DFT results

V2ZrTiN4 in Cmmm by r²SCAN (remark: not the ground state; doubtful) → crystallographic density Dx 6.292 g/cm3, mean nearest-neighbour distance 2.111 Å, lattice parameter a 6.045 Å, length of lattice vector b 8.579 Å, c-axis length 3.023 Å, average nearest-neighbor distance at the 6-coordinate V site 2.141 Å
BiAg2GaS4 in I-4 by HSE → crystallographic density Dx 5.166 g/cm3, mean nearest-neighbour distance 2.418 Å, lattice parameter a 5.883 Å, c-axis length 11.57 Å, average nearest-neighbor distance at the 4-coordinate Bi site 2.700 Å
Mo3GaC2 in P63/mmc by r²SCAN → crystallographic density Dx 8.539 g/cm3, mean nearest-neighbour distance 2.223 Å, lattice parameter a 3.069 Å, c-axis length 18.20 Å, Mo-site bond distance averaged over the first neighbor shell 2.142 Å
Li2PdF3Cl in Amm2 by r²SCAN → crystallographic density Dx 3.599 g/cm3, mean nearest-neighbour distance 1.989 Å, lattice parameter a 3.059 Å, length of lattice vector b 9.171 Å, c-axis length 6.999 Å, average nearest-neighbor distance at the 6-coordinate Li site 2.333 Å
Pd2Cu in I4/mmm by r²SCAN → crystallographic density Dx 11.08 g/cm3, mean nearest-neighbour distance 2.617 Å, lattice parameter a 2.729 Å, c-axis length 11.13 Å, average nearest-neighbor distance at the 12-coordinate Pd site 2.715 Å
La2RhC in Immm by GGA-PBEsol → crystallographic density Dx 6.434 g/cm3, mean nearest-neighbour distance 2.245 Å, lattice parameter a 3.764 Å, length of lattice vector b 3.885 Å, c-axis length 13.86 Å, average nearest-neighbor distance at the 2-coordinate Rh site 1.942 Å
AuNCO in Cmcm by r2SCAN+D3(BJ) → crystallographic density Dx 6.555 g/cm3, mean nearest-neighbour distance 1.409 Å, lattice parameter a 3.235 Å, length of lattice vector b 13.39 Å, c-axis length 5.590 Å, average nearest-neighbor distance at the 2-coordinate Au site 2.051 Å
Ta3C2P in P63/mmc by r²SCAN → crystallographic density Dx 13.18 g/cm3, mean nearest-neighbour distance 2.282 Å, lattice parameter a 3.200 Å, c-axis length 16.99 Å, Ta-site bond distance averaged over the first neighbor shell 2.236 Å